Ba2Pt4InAs3 in P-4m2 was studied in DFT (r2SCAN), where its volume-normalised absorption cross-section of a small spherical particle in water over 400–700 nm equals 23 μm²/μm³ and its volume-normalised absorption cross-section of a small spherical particle in water over 700–1350 nm equals 7.4 μm²/μm³.
Ca₂PdGa₁₂ in P4/mmm, no. 123 was studied in DFT (r2SCAN), where its volume-normalised absorption cross-section of a small spherical particle in water over 400–700 nm equals 10 μm²/μm³ and its volume-normalised absorption cross-section of a small spherical particle in water over 700–1350 nm equals 4.4 μm²/μm³.
YScAl in P-62m, no. 189 was studied in DFT (r2SCAN), where its volume-normalised absorption cross-section of a small spherical particle in water over 400–700 nm equals 25 μm²/μm³ and its volume-normalised absorption cross-section of a small spherical particle in water over 700–1350 nm equals 5.3 μm²/μm³.
Within DFT (r2SCAN), Cr23C6-type Co₂₃B₆ is found to have a volume-normalised absorption cross-section of a small spherical particle in water over 400–700 nm of 14 μm²/μm³ and a volume-normalised absorption cross-section of a small spherical particle in water over 700–1350 nm of 3.8 μm²/μm³.
Ca₄HgSn₂ in R-3m, no. 166 was studied in DFT (r2SCAN), where its volume-normalised absorption cross-section of a small spherical particle in water over 400–700 nm equals 17 μm²/μm³ and its volume-normalised absorption cross-section of a small spherical particle in water over 700–1350 nm equals 3.0 μm²/μm³.
Within DFT (r2SCAN), Sr₂Ir₄InSb₃ in P-4m2, no. 115 is found to have a volume-normalised absorption cross-section of a small spherical particle in water over 400–700 nm of 23 μm²/μm³ and a volume-normalised absorption cross-section of a small spherical particle in water over 700–1350 nm of 6.0 μm²/μm³.
Within DFT (r2SCAN), Y2Ir5InGa2 in P4/mbm is found to have a volume-normalised absorption cross-section of a small spherical particle in water over 400–700 nm of 17 μm²/μm³ and a volume-normalised absorption cross-section of a small spherical particle in water over 700–1350 nm of 4.4 μm²/μm³.
Sb₈Se₉ in R-3m, no. 166 was studied in r2SCAN+rVV10, where its volume-normalised absorption cross-section of a small spherical particle in water over 400–700 nm equals 7.1 μm²/μm³ and its volume-normalised absorption cross-section of a small spherical particle in water over 700–1350 nm equals 1.8 μm²/μm³.
AuSnTe in P2₁3, no. 198 was studied in r2SCAN+rVV10, where its volume-normalised absorption cross-section of a small spherical particle in water over 400–700 nm equals 11 μm²/μm³ and its volume-normalised absorption cross-section of a small spherical particle in water over 700–1350 nm equals 4.9 μm²/μm³.
Sr₂Pd₂Al in Fdd2, no. 43 was studied in DFT (r2SCAN), where its volume-normalised absorption cross-section of a small spherical particle in water over 400–700 nm equals 33 μm²/μm³ and its volume-normalised absorption cross-section of a small spherical particle in water over 700–1350 nm equals 5.5 μm²/μm³.
Within DFT (r2SCAN), Zr₄Ta₃ in P6/mmm, no. 191 is found to have a volume-normalised absorption cross-section of a small spherical particle in water over 400–700 nm of 11 μm²/μm³ and a volume-normalised absorption cross-section of a small spherical particle in water over 700–1350 nm of 4.1 μm²/μm³.
NdOsSi₃ in I4mm, no. 107 was studied in DFT (r2SCAN), where its volume-normalised absorption cross-section of a small spherical particle in water over 400–700 nm equals 12 μm²/μm³ and its volume-normalised absorption cross-section of a small spherical particle in water over 700–1350 nm equals 4.1 μm²/μm³.